Simulation summary

With HSE06 hybrid DFT, we obtain for the (0001) surface of Mg2PdAl (space group P6_3/mmc) (4.3 Å film) a DOS within ~0.2 eV of EF of 0.228 states/eV per atom. With r2SCAN meta-GGA, we obtain for the (11-20) surface of Gd2CCl (space group R-3m) (5.5 Å film) a DOS within ~0.2 eV of EF of 0.229 states/eV per atom, a spin polarization near the Fermi level of 99.99 % and a largest local magnetic moment (spin contribution) of 7.127 μB. With TM, we obtain for the (010) surface of TaNiP (space group Pnma) (5.3 Å film) a DOS within ~0.2 eV of EF of 0.853 states/eV per atom. Calculations on a (110) surface slab of SrSc4Zn5 (about 7 Å thick (on the ordered crystal's own axes), with Ca for the outermost Sr) with HSE06 hybrid DFT yield a DOS within ~0.2 eV of EF of 0.626 states/eV per atom. With HSEsol, we obtain for Ag4Cu3 (space group C2/m) a DOS within ~0.2 eV of EF of 0.217 states/eV per atom. Calculations on a (110) surface slab of VRu (about 8 Å thick, with Mn for the outermost Ru) with DFT (PBEsol) (remark: doubtful) yield a DOS within ~0.2 eV of EF of 0.882 states/eV per atom, a spin polarization near the Fermi level of -17.54 % and a largest local magnetic moment (spin contribution) of 0.993 μB. With mBEEF, we obtain for the (010) surface of Ru3Pt2Ag (space group Cm) (6.8 Å film) a DOS within ~0.2 eV of EF of 1.307 states/eV per atom. Calculations on a (001) surface slab of TiPd2 (about 9 Å thick, with Au for the outermost Pd) with HSE06 hybrid DFT yield a DOS within ~0.2 eV of EF of 0.683 states/eV per atom. Calculations on Y2GeAs (space group Cmcm) with DFT (PBEsol) yield a DOS within ~0.2 eV of EF of 0.334 states/eV per atom. Calculations on the (001) surface of Ba2PdO3 (space group Immm) (19.8 Å film) with LDA (VWN) yield a DOS within ~0.2 eV of EF of 0.162 states/eV per atom. With DFT (PBEsol), we obtain for the (001) surface of trirutile WV2O6 (4.3 Å film) a DOS within ~0.2 eV of EF of 0.392 states/eV per atom, a spin polarization near the Fermi level of 48.86 % and a largest local magnetic moment (spin contribution) of 1.315 μB. Calculations on the (11-20) surface of MgSc2Pd4Sn (space group R-3m) (6.8 Å film) with DFT (PBEsol) yield a DOS within ~0.2 eV of EF of 0.533 states/eV per atom.